DFT results

We ran HSE06 on strontium replacing carbon (Sr_{C}) in 3C-SiC in F-43m, no. 216 and found that its distance between Sr and its nearest neighbor Si in the +4 charge state is 2.63 Å, its Sr displacement from the ideal lattice site, charge state +4 is 0.15 Å, its distance between Sr and its nearest neighbor Si in the +3 charge state is 2.67 Å, its Sr displacement from the ideal lattice site, charge state +3 is 0.11 Å, its distance between Sr and its nearest neighbor Si in the +2 charge state is 2.49 Å and its Sr displacement from the ideal lattice site, charge state +2 is 0.92 Å.
We ran r²SCAN on strontium replacing germanium (Sr_{Ge}) in zinc-blende Ge₀.₅Si₀.₅ and found that its distance between Sr and its nearest neighbor Si in the 0 charge state is 2.80 Å, its Sr displacement from the ideal lattice site, charge state 0 is 1.28 Å, its distance between Sr and its nearest neighbor Si in the -1 charge state is 2.81 Å, its Sr displacement from the ideal lattice site, charge state -1 is 1.24 Å, its distance between Sr and its nearest neighbor Si in the -2 charge state is 2.79 Å and its Sr displacement from the ideal lattice site, charge state -2 is 1.21 Å.